{"compound": "G-phase Hf6Co16Ge7 (311) surface", "method": "r²SCAN", "E_surf [J/m²]": 2.32}
{"compound": "ZnSnSb2", "space_group": "I-42d", "system": "(102) surface", "method": "r²SCAN+rVV10", "E_surf [J/m²]": 0.68}
{"compound": "Au2 O3 (001) surface", "space_group": "Fdd2", "method": "r²SCAN", "remark": "may be polar", "E_surf [J/m²]": 0.96}
{"compound": "Fe5 Ge1 (01-12) surface", "space_group": "P-3m1", "method": "r²SCAN", "E_surf [J/m²]": 2.06}
{"compound": "Ag1 Ge1 In1 Se4 (114) surface", "space_group": "I-4", "method": "r²SCAN+rVV10", "E_surf [J/m²]": 0.62}
{"compound": "chalcopyrite CdSiAs2 (110) surface", "space_group": "I-42d", "method": "r²SCAN+rVV10", "E_surf [J/m²]": 0.76}
{"compound": "La1 Pd3 Se4 (210) surface", "space_group": "Pm-3n", "method": "r²SCAN", "E_surf [J/m²]": 0.77}
{"compound": "Al2 Ca4 O11 Si2 (11-23) surface", "space_group": "R-3c", "method": "r²SCAN", "E_surf [J/m²]": 1.44}
{"compound": "Ga2 O6 Sr3 (3-1-21) surface", "space_group": "R-3", "method": "r²SCAN", "remark": "may be polar", "E_surf [J/m²]": 1.03}
{"compound": "O7 Sc2 Si2 (010) surface", "space_group": "P2_1/c", "method": "r²SCAN", "E_surf [J/m²]": 1.10}
{"compound": "Mg4Te3Se", "space_group": "P-4m2", "system": "(201) surface", "method": "r²SCAN", "E_surf [J/m²]": 0.49}
{"compound": "Ga4 Sb2 Se1 Sn1 (211) surface", "space_group": "I-4", "method": "r²SCAN", "E_surf [J/m²]": 0.55}
{"compound": "Mo5 Ta7 (111) surface", "space_group": "P4/mmm", "method": "r²SCAN", "E_surf [J/m²]": 2.90}
{"compound": "Be1 Cd1 Se2 (320) surface", "space_group": "Pna2_1", "method": "r²SCAN+rVV10", "E_surf [J/m²]": 0.51}
{"compound": "low-temperature tetragonal La2CoO4 (111) surface", "method": "r²SCAN", "E_surf [J/m²]": 1.01}
{"compound": "HfNiAl", "space_group": "P-62m", "system": "(20-21) surface, no spin", "method": "r²SCAN", "E_surf [J/m²]": 2.24}
{"compound": "O1 Sr1 (221) surface", "space_group": "Pm-3m", "method": "r²SCAN", "remark": "perhaps lowered by a distortion", "E_surf [J/m²]": 0.56}
{"compound": "O4 Ta1 Tl3 (121) surface", "space_group": "Imm2", "method": "r²SCAN", "E_surf [J/m²]": 0.28}
{"compound": "Mg1 Ru6 Zr5 (01-11) surface", "space_group": "P-3m1", "method": "r²SCAN", "E_surf [J/m²]": 2.57}
{"compound": "Cd1 Cu6 Fe2 S12 Sn3 (100) surface", "space_group": "I-4", "method": "r²SCAN", "E_surf [J/m²]": 0.96}
{"compound": "Ga1 Ir1 Sc2 (110) surface", "space_group": "Fm-3m", "method": "r²SCAN", "E_surf [J/m²]": 1.35}
{"compound": "rocksalt YTe (100) surface", "space_group": "Fm-3m", "method": "r²SCAN", "E_surf [J/m²]": 0.30}
{"compound": "B6 Ta4 Ti1 (081) surface", "space_group": "Cmmm", "method": "r²SCAN", "E_surf [J/m²]": 3.49}
{"compound": "Sn2GeSi", "space_group": "I-42d", "system": "(116) surface", "method": "r²SCAN", "remark": "may be polar", "E_surf [J/m²]": 0.93}
{"compound": "ordered Cd0.2Zn0.8S (11-20) surface", "space_group": "P3m1", "method": "r²SCAN", "E_surf [J/m²]": 0.42}
{"compound": "Mg2 N4 Sr1 U1 (112) surface", "space_group": "I-42m", "method": "r²SCAN", "remark": "perhaps lowered by a distortion", "E_surf [J/m²]": 1.02}
{"compound": "Th2CI3", "space_group": "C2/m", "system": "(40-3) surface", "method": "r²SCAN", "E_surf [J/m²]": 0.05}
{"compound": "CuAu-ordered GaSb0.5As0.5 (113) surface", "space_group": "P-4m2", "method": "r²SCAN", "E_surf [J/m²]": 0.66}
{"compound": "Ge1 Li2 Te4 Tl2 (120) surface", "space_group": "Fmm2", "method": "r²SCAN", "E_surf [J/m²]": 0.20}
{"compound": "ordered CuIn0.5Al0.5Te2 (101) surface", "space_group": "I-4", "method": "r²SCAN", "E_surf [J/m²]": 0.39}
{"compound": "Tc3Co4Si", "space_group": "I4/mmm", "system": "(110) surface", "method": "r²SCAN", "E_surf [J/m²]": 2.67}
{"compound": "Cu1 Si2 Y1 (150) surface", "space_group": "Cmcm", "method": "r²SCAN", "E_surf [J/m²]": 1.10}